Computed values

r²SCAN+rVV10 gives a Ru atom (in a molecule with no bond to the surface; bonded to 10 C) of intact adsorbed RuCp2 on hydroxylated α-Al2O3(0001), with 15.3 bridging OH per nm² (coverage 0.73 per nm²) a Ru-C bond length (min) of 2.17 angstrom, a length of the longest ruthenium–carbon bond of 2.19 angstrom and a height z (z = 0 at the top heavy atom of the adsorbate-free surface) of 3.9 angstrom.
r²SCAN+rVV10 predicts that a Ru atom (in a molecule with no bond to the surface; bonded to 10 C) of intact adsorbed Ru(EtCp)2 on amorphous Si3N4 surface with 4.3 NH2 and 4.3 NH groups per nm² (θ = 0.86 nm⁻²) (remark: one small patch, and a learned potential made the glass; the surface is metastable, as it has a lower form) has a Ru-C bond length (min) of 2.17 angstrom, a length of the longest ruthenium–carbon bond of 2.21 angstrom and a height z (z = 0 at the top heavy atom of the adsorbate-free surface) of 2.6 angstrom.